Pt3Cu2ZnH2 in P4/mmm by r2SCAN -> calculated band gap 0.00 eV
Ag3AuGa4Te8 in Pc by r2SCAN+rVV10 -> magnetic moment 0.00 μB per atom